| formula | space group | system | method | result |
|---|---|---|---|---|
| Ga2AgAsSe2 | I-4m2 | - | phonons at Γ and the response to a field (r2SCAN) | εs (AMSET input) 12.3; effective polar phonon energy 25 meV |
| SnCuTb3Se7 | P6_3 | - | r2SCAN+rVV10 | modulus of rigidity (G) 26 GPa; Young's modulus of elasticity 68 GPa |
| Ru2MgSc3 | P4/mmm | - | linear response in r2SCAN | r2SCAN electron-phonon coupling constant λ including any spin-orbit correction 0.24 |
| magnesium scandium sulfide thiospinel | - | - | r2SCAN+rVV10 | enthalpy of formation -2.07 eV atom⁻¹ |
| ZnCdSe2 | P-4m2 | - | r2SCAN | maximum directional lattice thermal conductivity at 300 K from the Boltzmann transport equation with r2SCAN 7.32 W m⁻¹ K⁻¹ |
| SnIn8 (110) | I4/mmm | - | r2SCAN | work function 4.05 eV |
| Zn2CdSrO4 | I-42m | temperature: 300 | Boltzmann equation in PET-MAD, on a structure that the potential relaxed and DFT didn't | ratio of coherences' conductivity κC to total lattice thermal conductivity at 300 K (Boltzmann equation, machine-learned force field) 5.00 %; four-phonon scattering rate normalized to the total rate for heat-carrying phonons at 300 K (BTE with MLP force constants) 30.0 %; cutoff MFP giving half of the total lattice thermal conductivity at 300 K by the BTE with a machine-learned force field 21.4 nm; lattice thermal conductivity κa at 300 K (Boltzmann transport, ML potential) 6.95 W m⁻¹ K⁻¹; κ_lat along the b axis at 300 K from the phonon Boltzmann equation with a machine-learned potential 6.95 W m⁻¹ K⁻¹; lattice thermal conductivity along [001] at 300 K obtained by solving the BTE with MLIP force constants 4.15 W m⁻¹ K⁻¹ |
| V2TiN | P4/nmm | - | r2SCAN | solar absorptance of a flat surface 41 %; luminous transmittance in daylight (200 nm film) 0.00 %; quasi-static Q_LSPR (−ε1/ε2) at 555 nm 0.01; reflectivity R(λ = 555 nm) 54 % |